crystal & space group & method & ΔEf [eV/atom] \\
\hline
CuTh2(PO4)3 & C2/c & r²SCAN & -2.92 \\